Simulation summary

GdAlH6 (R-3m) by r²SCAN → in-plane electron effective mass m*ab 0.31 mₑ, me*[001] 1.5 mₑ
Hf4Ir3Cu (#25) by r²SCAN → number of 5d electrons per hafnium atom in filled states 3.0, hafnium 5d band centre (filled states only, Fermi level at zero) -2.85 eV, number of 5d electrons per iridium atom in filled states 7.9, iridium 5d band centre (filled states only, Fermi level at zero) -3.30 eV, number of 3d electrons per copper atom in filled states 9.6, copper 3d band centre (filled states only, Fermi level at zero) -3.60 eV
Y3ZnAl3 (C2/m) by r²SCAN → density of states at the Fermi energy 0.48 per eV per atom
Ca2ZnSnF8 (#10) by r²SCAN → density-of-states mass of conduction electrons 0.75 mₑ, effective density of states in the conduction band at 300 K 1.6e+19 cm⁻³, splitting between the lowest and second-lowest conduction bands 1.16 eV, mh* 2.8 mₑ, valence band DOS mass 4.6 mₑ, Nv at 300 K 2.5e+20 cm⁻³